DFT results

Calculations on Ga₂Pt₄Ir₁₅Ni₆ (C2/m) with DFT (r2SCAN) (remark: the magnetic order is undecided) yield a largest atomic moment of 0.67 μB, a magnetisation of 0.13 T, a size of the spin polarisation at Fermi level of 21 % and a lead of parallel spins over the best other order of 1 meV per magnetic atom.

With DFT (r2SCAN), we obtain for Fe₄LuP₂ (P4₂/mnm) a largest atomic moment of 2.66 μB, a magnetisation of 1.26 T, a size of the spin polarisation at Fermi level of 60 % and a lead of parallel spins over the best other order of 41 meV per magnetic atom.